r2SCAN+rVV10 predicts that the band of the antisymmetric C-H stretch of CH3 bonded to N (the lower in wavenumber of 2 such; 7 modes per cell) at the reacting site after the step Mg-O-H* + Hf(NMe2)4 → Mg-O-Hf(NMe2)3* + HNMe2 (earlier: MgCp2 binds at O-H and loses Cp as CpH, then H2O replaces the grafted group's Cp with OH, releasing CpH) on alpha-cristobalite SiO2 (101) surface carrying 4.9 × 10¹⁴ single silanols/cm² (computational cell 1.6 nm² in area) (remark: not checked against measurements; the product may have lower forms) has an infrared band strength per cell for out-of-plane polarisation of 77 km/mol.